First-principles data

Crystal  Symmetry  System  Theory  Result
single Y adatom on a free-standing pristine 1T-SnS₂ monolayer  -  where the atom settles on the sheet  r2SCAN+rVV10  Bader charge on the Y atom 1.84 e; nearest-neighbor Y–S distance 2.56 Å; nearest-neighbor Y–Sn distance 2.92 Å
cubic Y2O3  Ia-3  interstitial H next to interstitial H, charge 0, atom: Y with 6 O at 2.23 to 2.36 Å and 1 H at 2.36 Å, 2.4 Å from the defect  DFT (r2SCAN)  ground-state partial charge on yttrium from Bader analysis 2.18 e; defect-induced change in the Bader charge on yttrium -0.02 e
GaN  F-43m  Y on Ga's site at the intrinsic stacking fault on (111), charge 0  DFT (r2SCAN)  Bader charge of Y at the site nearest the fault plane 2.00 e; distance between yttrium and its closest atom, for Y on the site nearest the fault plane 2.179 Å; Bader charge of Y far from the fault 1.98 e; dNN(Y) far from the fault 2.176 Å; defect relaxation volume away from the fault, in the bulk-like region 11.6 Å3
one Y atom on free-standing monolayer 1T-PtS2 with one S vacancy in the upper face  -  where it lands from above  r2SCAN+rVV10  Bader charge on the Y atom 1.80 e; Hirshfeld moment on Y 0.15 μ_B; total spin moment M_tot 1 μ_B; nearest-neighbor Y–Pt distance 2.61 Å
single Y atom on free-standing ML 1H-MoS₂ with an in-plane S divacancy, both vacancies in the top face at adjacent sites  -  where the adatom comes to rest after approaching the upper face  r2SCAN+rVV10  Bader charge on the Y atom 1.63 e; Hirshfeld moment on Y 0.20 μ_B; total spin moment M_tot 1 μ_B; nearest-neighbor Y–S distance 2.89 Å; nearest-neighbor Y–Mo distance 2.90 Å